We ran DFT (PBEsol) on P-doped Σ9 (114)[1-10] symmetric tilt grain boundary of fcc Rh (solute coverage of one atom per 1.23 nm²) (remark: the same calculation in r2SCAN missed its lab check) and found that its segregation energy from a substitutional site in bulk Rh (negative if bound) (most stable site) is -0.80 eV.